crystal & case & theory & remark & result \\
\hline
Cl-substituted H:Si(100)-(2×1) (6.8 Cl/nm² replacing H, originally one H per dimer atom) & recoil ejection of SiCl from the surface, kick along the outward normal to the group SiCl as a whole, which has 3 Si-Si bonds to the surface and whose Si lies 1.94 Å below the highest atom, 1.18 nm² cell at 0 K & r2SCAN+rVV10 on r2SCAN geometries & the same calculation in r2SCAN missed its lab check on differences between elements' cohesive energies & unrelaxed removal energy of neutral SiCl (all atoms fixed) 6.50 eV \\
amorphous SiO₂ with free OH at a surface density of 1.4 groups/nm² & recoil ejection of H from the surface, kick along the outward normal to the H atom, which has 1 H-O bond to the surface and is outermost, 1.45 nm² cell at 0 K & RPBE on r2SCAN geometries & not checked against measurements; a learned potential made the glass & neutral H removal energy at frozen geometry 5.17 eV \\